Simulation summary

amorphous phase of InGaZnO₄ (3 K/ps quench), O atom (neighbours Ga at 1.81 Å (which has 4 O), Zn at 1.98 Å (4 O), In at 2.10 Å (5 O); 3.25 Å from the defect) at an O vacancy (charge +1; the missing O was bonded to 2 In and 1 Ga; nearest metals Ga at 1.7 Å, In at 1.9 Å, In at 2.4 Å, Zn at 3.2 Å and Zn at 3.3 Å) by DFT-r2SCAN (remark: a learned potential made the glass; this form is never the stable one in HSE06) => local s spin magnetization inside the PAW sphere 0.005 electrons, p spin population ρp inside the atom's PAW sphere 0.060 electrons
CCHCHCCHC(ads) → CHCCHCHC(ads) + C(ads) on Ir(111) by rev-vdW-DF2 (remark: not checked against measurements) => ΔrE for separately adsorbed species 0.17 eV
isolated slab with 8 metal-atom layers built from bulk P21/c HfO₂ in the (011) orientation, O adatoms bound as peroxide, 1 per 37 Å² on each surface by r2SCAN+rVV10 (remark: not checked against measurements; rough) => energy of an S = 1 state with respect to the S = 0 state 3.5 eV
Si at the Σ5 (310)[001] symmetric tilt grain boundary in fcc Rh, one solute atom per 0.91 nm² by DFT-r2SCAN (remark: not checked against measurements) => free-surface segregation energy, ΔE_seg^FS, relative to substitutional solute in bulk Rh, for the lowest-energy site on either fracture surface (negative = segregation favored) -1.13 eV